Calculated properties

rutile SnO2 in P42/mnm, vacancy of Sn, charge -3, spin 1/2, about C1 symmetry, nucleus: Sn with 6 O at 1.94 to 2.10 Å, 4.74 Å from the atom with the most spin by HSE06 (remark: the isotropic part lacks core polarization) => smallest-magnitude principal value of the ¹¹⁹Sn hyperfine tensor 10.4 MHz, intermediate-magnitude principal value of the ¹¹⁹Sn hyperfine tensor 13.5 MHz, tin-119 hyperfine tensor eigenvalue with the largest absolute value 13.7 MHz